SnPt3S8 [C2/m] by r2SCAN+D3(BJ) -> mean distance from the S site to its 3 nearest neighbours 2.431 Å
Hf3ZrS8 [P2/m] by hybrid DFT (HSE06) -> mean distance from the S site to its 3 nearest neighbours 2.535 Å